{"compound": "PdIrMg4Ge2", "space_group": "P-6m2", "method": "r2SCAN", "4p orbital population per Ge atom (occupied states)": 3.6, "centre of gravity of the occupied Ge 4p states with respect to the Fermi energy [eV]": -3.55}